Crystal, Space group, Method, Result
vanadium fluoride (V₂F₇), C2/c, r²SCAN+U, 46 component of the elastic stiffness tensor in Voigt notation 0.9 GPa
Zr-Au-Ga compound Zr₂Au₃Ga, Pmm2, DFT-r2SCAN, 44 component of the elastic stiffness tensor in Voigt notation 66.7 GPa; 55 component of the elastic stiffness tensor in Voigt notation 35.4 GPa; 66 component of the elastic stiffness tensor in Voigt notation 40.3 GPa
C8H11N4NaO8, P-1, r²SCAN+rVV10, 24 component of the elastic stiffness tensor in Voigt notation -1.8 GPa; 25 component of the elastic stiffness tensor in Voigt notation 0.5 GPa; 26 component of the elastic stiffness tensor in Voigt notation -0.8 GPa; 34 component of the elastic stiffness tensor in Voigt notation -10.8 GPa; 35 component of the elastic stiffness tensor in Voigt notation 3.3 GPa; 36 component of the elastic stiffness tensor in Voigt notation -0.5 GPa
Sr2FeO3, Immm, r²SCAN+U, 44 component of the elastic stiffness tensor in Voigt notation 85.9 GPa; 55 component of the elastic stiffness tensor in Voigt notation 44.5 GPa; 66 component of the elastic stiffness tensor in Voigt notation 48.8 GPa